We ran GGA-PBEsol on Hf3Sn5B4N4 in Cm and found that its mean distance from Hf to its 5 nearest neighbours is 2.256 Å and its mean distance from Sn to its 5 nearest neighbours is 2.608 Å.
When monoclinic In₂Hf₂O₇ in C2/m, No. 12 is calculated with r²SCAN, the mean distance from Hf to its 5 nearest neighbours is 2.028 Å.